DFT results

HSE06 gives monoclinic RuPSe (#14) a calculated E_gap of 0.82 eV. PBEsol predicts that tetragonal Pd₄AgCdP (#123) has a calculated E_gap of 0.00 eV. HSE06 predicts that trigonal Ba₃ONBr (#156) has a calculated E_gap of 1.94 eV. evGW0 predicts that NaLiHgS2 (P3m1) has a calculated E_gap of 2.18 eV. r2SCAN+rVV10 predicts that monoclinic NaAc₂Cu₃O₆ (#12) has a calculated E_gap of 0.00 eV. r²SCAN predicts that hexagonal NaMoO₃ (#194) has a calculated E_gap of 0.00 eV. HSE06 gives monoclinic PbTeO₃ (#9) a calculated E_gap of 3.78 eV. DD-r2SCANH with spin-orbit coupling predicts that CuMg2SbS4 (R3m) has a calculated E_gap of 1.25 eV. r2SCAN+rVV10 predicts that trigonal ordered Sc₀.₅Al₀.₅NbN₂ (#164) has a calculated E_gap of 0.55 eV. HSE06 predicts that SrSnS2 (Fd-3m) has a calculated E_gap of 2.33 eV. HSE06 gives orthorhombic Na₃PO₂S₂ (#42) a calculated E_gap of 4.56 eV. vdW-DF3-opt2 predicts that SrCa3Br4F4 (P4mm) has a calculated E_gap of 4.99 eV. HSE06 gives LuHSe2 (Cmc21) a calculated E_gap of 2.34 eV. G0W0 with spin-orbit coupling gives orthorhombic LiInS₂ (#26) a calculated E_gap of 3.62 eV. Experiment gives LiInS2 (orthorhombic, Pna21) a band gap of 3.57 eV (direct). r²SCAN gives cubic AgNbO₃ (#221) a calculated E_gap of 1.80 eV. As measured, AgNbO3 (phase not stated) has a band gap of 2.9 eV. HSE06 gives monoclinic KLiWO₄ (#9) a calculated E_gap of 6.48 eV.